The (10-14) surface of SrZrN2 [R-3m] was studied in r²SCAN, where its E$_{surf}$ equals 0.78 J m⁻².
Within r²SCAN, a (11$\bar{2}$0) slab of GaSiAsO$_6$ [No. 149] is found to have an E$_{surf}$ of 1.44 J m⁻².
A (0001) slab of Ti$_3$Pd$_2$AuBN$_2$ [No. 156] was studied in r²SCAN, where its E$_{surf}$ equals 1.01 J m⁻².
Within r²SCAN, a (021) slab of lutetium hafnate [No. 12] is found to have an E$_{surf}$ of 1.26 J m⁻².
A (331) slab of Heusler Cu$_2$HfAl [No. 225] was studied in r²SCAN, where its E$_{surf}$ equals 2.01 J m⁻².
A (001) slab of Y$_4$Mg$_3$Si$_2$ [No. 38] was studied in r²SCAN, where its E$_{surf}$ equals 0.87 J m⁻².
A (51$\bar{1}$) slab of Sn$_2$Ta$_2$O$_7$ [No. 15] was studied in r2SCAN+rVV10, where its E$_{surf}$ equals 0.93 J m⁻².
A (12$\bar{2}$) slab of BaRh$_2$Se$_4$ [No. 11] was studied in r²SCAN, where its E$_{surf}$ equals 0.55 J m⁻².
Within r²SCAN, a (110) slab of Zn$_7$Be$_{24}$PtTe$_{32}$ [No. 111] is found to have an E$_{surf}$ of 0.38 J m⁻².
Within r2SCAN+rVV10, a (11$\bar{1}$) slab of Cs$_3$BAs$_2$ [No. 15] is found to have an E$_{surf}$ of 0.24 J m⁻².
A (010) slab of Ni(BF$_4$)F [No. 62] was studied in r2SCAN+U+rVV10, where its E$_{surf}$ equals 0.45 J m⁻².
Within GGA-PBEsol, the (01-11) surface of Ni2In2Ga [P-3m1] (no spin) is found to have an E$_{surf}$ of 1.29 J m⁻².